Simulation summary

1. monoclinic La2FeMoCu2Al10 (space group C2): HSE (remark: doubtful: it includes the strain energy of another functional's geometry) E_mix (ref. LaFeCuAl5 and LaMoCuAl5, both Imm2) -42.38 meV per atom